formula  symmetry  method  ΔE$_{f}$ [eV/atom]
Mg7MnO8  P4/mmm  r²SCAN  -2.88
CrMnV$_{2}$  No. 225  HSE  0.43
Ni$_{7}$W  No. 187  GGA-PBEsol  -0.04
C$_{4}$Cr$_{2}$MoTa  No. 8  GGA-PBEsol  -0.09